DFT results

compound & symmetry & case & functional & result \\
\hline
Sc4Co2In5 & P2/m & - & r²SCAN & electron occupation of the 3d subshell per scandium atom 1.9; normalized first moment of the occupied Sc 3d projected density of states about EF -1.72 eV; electron occupation of the 3d subshell per cobalt atom 7.8; normalized first moment of the occupied Co 3d projected density of states about EF -2.05 eV; electron occupation of the 5s subshell per indium atom 1.2; normalized first moment of the occupied In 5s projected density of states about EF -5.67 eV \\
BaCa3Cu & Pm-3m & - & r²SCAN & m(Ba) 0.14 Bohr magnetons \\
Mg2Ir5SnB2 & P4/mbm & - & r²SCAN & density of electronic states at εF 0.13 per eV per atom \\
Y3Pt3InSn2 & Amm2 & - & r²SCAN & elastic constant C44 59.2 GPa; elastic constant C55 65.9 GPa; elastic constant C66 65.2 GPa \\
BaLaSi & Pnma & - & r²SCAN & La–Si nearest-neighbor distance 3.08 Å; Ba–Si nearest-neighbor distance 3.40 Å \\
Y4PSe3 & I4/mmm & - & r²SCAN & CIE L* 56; CIE 1976 a* coordinate 40; CIE b* 26; colour coordinate C* (CIELAB) 48 \\
CuHf2F11 & C2/c & - & r2SCAN shifted to the HSE06 gap & direct-transition absorption onset at α = 1 × 10⁴ cm⁻¹ 3.11 eV; calculated blueshift of the absorption onset from the bandgap 0.26 eV; direct-transition absorption onset at α = 10 × 10⁴ cm⁻¹ 3.88 eV; α_dir(589 nm) 0.00 per μm; theoretical maximum power conversion efficiency of a 0.5 μm thick solar cell from direct absorption 3.8 % \\
Tl4Y3NpSe8 & R-3m & 237Np Mössbauer spectrum & r2SCAN+rVV10 & δ(Np) relative to NpAl2 21 mm/s \\
K2AcPuS4 & P2/m & - & r2SCAN+rVV10 & formation energy per atom -2.07 eV/atom \\
Ca4Si2O7F2 & P21/c & - & r²SCAN & elastic constant C44 50.4 GPa; elastic constant C55 50.5 GPa; elastic constant C66 59.5 GPa; elastic constant C15 5.1 GPa; elastic constant C25 -1.2 GPa; elastic constant C35 2.2 GPa \\
Co2FeSe4 & Cm & - & HSE06 & calculated bandgap 0.00 eV \\
Sn2SbTe & R-3m & - & r2SCAN+rVV10 & normalized first moment of the occupied Sb 5p projected density of states about EF -2.89 eV; electron occupation of the 5s subshell per tellurium atom 1.8; normalized first moment of the occupied Te 5s projected density of states about EF -11.45 eV; electron occupation of the 5p subshell per tellurium atom 4.2; normalized first moment of the occupied Te 5p projected density of states about EF -3.02 eV \\